| crystal | system | theory | remark | only stable charge state within the gap of amorphous InGaZnO4 [e] |
|---|---|---|---|---|
| Al_Ga near the a-Al2O3/a-InGaZnO4 interface | at a depth of 0.4 Å in amorphous InGaZnO4 from interface 1, 4-fold coordinated by O | HISS | one site in one model; shallow levels aren't counted | 0.00 |